1. ordered PbS0.5Se0.375Te0.125 (space group P-1), neutral Te_S (site 1 of 2), calculated in a cell of 32 atoms: HSE06 computed widest band gap in the vicinity of the Fermi level 0.801 eV, computed electronic gap between occupied and empty levels 0.801 eV
2. NbCuIn2 intermetallic (space group P4/mmm): r2SCAN lattice constant a 4.234 Å, c lattice constant 4.012 Å
3. lithium silver chloride (LiAg3Cl4) (space group I-42m), S_Cl, 12.5% S doping: optB88-vdW computed widest band gap in the vicinity of the Fermi level 1.820 eV, computed electronic gap between occupied and empty levels 0.000 eV
4. nickel tantalum fluoride (NiTa2F12) (space group P-1), ultrathin sheet, 1 layer thick: r2SCAN (remark: doubtful: it includes the strain energy of another functional's geometry) heat of formation -3.25 eV/atom
5. erbium chromite (ErCrO3) (space group Pnma): PBEsol density of states within about 0.4 eV of the Fermi energy 1.116 states/eV per atom, largest atomic spin magnetic moment 2.757 μ_B [experimental value: ordered moment = 5.2 μB (for Er, 4.2 K)]
6. MgZr2 intermetallic (space group C2/m): SevenNet-l3i5 (machine-learned potential) heat of formation 0.07 eV/atom
7. hafnium titanium germanide (Hf2Ti3Ge4) (space group P21/c), (010) slab, film thickness 13.7 Å: r2SCAN+SOC (remark: doubtful: it includes the strain energy of another functional's geometry) surface energy 2.18 J m-2
8. lanthanum lutetium oxide (LaLuO3) (space group R-3): r2SCAN lattice constant a 5.898 Å, c lattice constant 15.46 Å
9. Rb2NaZrOF5 (100) surface (space group I4mm), film thickness 12.3 Å: HSE06 ionization potential 7.30 eV
10. Fe3Co3Pt2Ni2 intermetallic (space group P4mm), neutral Co_Pt (next to 8 Ni and 4 Pt), calculated in a cell of 40 atoms: PBEsol average displacement of first-nearest-neighbor atoms away from the defect site -0.073 Å, displacement d_max of the most displaced host atom 0.180 Å
11. ordered In0.75Ga0.25P0.5Sb0.5 (space group Pm), neutral Vac_P (next to 2 Ga and 2 In), 32 atoms per supercell, pure elements as reference: mBEEF (remark: doubtful: it includes the strain energy of another functional's geometry) formation energy E_f 1.36 eV
12. silver arsenide (AgAs2) (space group P21/c), (100) slab, film thickness 11.7 Å: PET-OMAD-S+D3(BJ) (machine-learned potential) surface energy 0.70 J m-2
13. LaTeO4F (space group C2/m), (010) surface, 7.6 Å film: SG4 (remark: doubtful: it includes the strain energy of another functional's geometry) surface energy 0.29 J m-2
14. Li8TeSe3O16 (space group P2), neutral Vac_Li (site 5 of 5), calculated in a cell of 28 atoms: HSE06 (remark: doubtful: the cell, or its vacuum, may be too small for this result) computed widest band gap in the vicinity of the Fermi level 2.795 eV, computed electronic gap between occupied and empty levels 2.795 eV, largest atomic spin magnetic moment 0.444 μ_B
15. nickel copper selenide (Ni4CuSe8) (space group F-43m), (001) slab, film thickness 14.8 Å: HSE12 computed energy band gap 0.00 eV
16. HfZr2Pd intermetallic (space group P4/mmm), neutral Hf_i, calculated in a cell of 32 atoms: r2SCAN density of states within about 0.4 eV of the Fermi energy 0.927 states/eV per atom
17. La8AsP3Te4 (space group R-3m), neutral As_Te (site 2 of 2), 32 atoms per supercell, pure elements as reference: r2SCAN formation energy E_f 0.41 eV
18. PdAu4In intermetallic (space group C2/m), (100) slab, film thickness 4.3 Å: r2SCAN+SOC (remark: doubtful) density of states within about 0.2 eV of the Fermi energy 0.335 states/eV per atom
19. Nb3WSi2C6 (space group P3m1), Ga_Si (site 1 of 2), 1 of 6 replaced: r2SCAN+SOC density of states within about 0.4 eV of the Fermi energy 0.388 states/eV per atom
20. La2IrIn8 (space group P4/mmm), neutral In interstitial, 33-atom cell: r2SCAN displacement d_max of the most displaced host atom 0.883 Å
21. SnGe7S2Se4Te2 (space group I4mm): PET-OMat-S (machine-learned potential) heat of formation -0.19 eV/atom
22. Pb2HgS2I2 (space group C2/m): r2SCAN+SOC conduction-band effective mass 0.53 mₑ
23. Ti4GaAlN2 (space group P-6m2), (11-20) surface, 7.4 Å film: r2SCAN density of states within about 0.2 eV of the Fermi energy 0.575 states/eV per atom
24. CrVP2O8F2 (space group P-1): r2SCAN0 (remark: doubtful) computed widest band gap in the vicinity of the Fermi level 2.069 eV
25. YCu3Al2 intermetallic (space group Cmmm), neutral Y_Cu (12-fold site), calculated in a cell of 36 atoms: PBEsol density of states within about 0.4 eV of the Fermi energy 0.396 states/eV per atom
26. Mo4Rh5Zn intermetallic (space group P4/mmm), (101) slab, film thickness 8.1 Å: PBEsol vacuum work function 4.35 eV
27. barium chromium nickel arsenide (BaCrNiAs2) (space group I-4m2): WC density of states within about 0.4 eV of the Fermi energy 0.536 states/eV per atom, spin polarization near the Fermi level 46.95 %, largest atomic spin magnetic moment 2.233 μ_B
28. lithium uranium oxide (Li4UO5) (space group I4/m), (110) slab, film thickness 18.9 Å: PBEsol+SOC EA 3.47 eV
29. ThCd2 intermetallic (space group P6/mmm): r2SCAN lattice constant a 5.062 Å, c lattice constant 3.437 Å, crystallographic density Dx 9.946 g/cm³, average distance from each atom to its closest neighbor 3.079 Å, minimum interatomic distance 2.923 Å [experimental value: a = 5.005, c = 3.514 Å (AlB2 type)]
30. ordered La2YSb1.5P0.5 (space group Amm2): PET-OMAD-S (machine-learned potential) bulk modulus K 58 GPa
31. zirconium telluride (Zr5Te6) (space group P-3m1), Ti_Zr (site 4 of 4), 1 of 15 replaced: r2SCAN density of states within about 0.4 eV of the Fermi energy 0.574 states/eV per atom
32. Nb2TiC3 (space group C2/m): HISS density of states within about 0.4 eV of the Fermi energy 0.242 states/eV per atom